Computed values

monoclinic Ga₂O₃, O vacancy, 3-fold O site with 2 tetrahedral Ga neighbors, q = +2 | HSE06 hybrid DFT (remark: a lower structure may have been missed; this charge state may not be the stable one) | distance from the vacant site to Ga (the nearest Ga) 2.17 Å | distance from the vacant site to Ga (the 2nd to 3rd nearest Ga) 2.63 Å
ZnInGaO₄ (#160), O vacancy, ordered structure, O site coordinated by 3 Ga and 1 Zn, neutral charge state | r2SCAN meta-GGA (remark: a lower structure may have been missed; this charge state may not be the stable one) | distance from the vacant site to Ga (the 3 nearest Ga) 1.79 Å | distance from the vacant site to Zn (the nearest Zn) 2.62 Å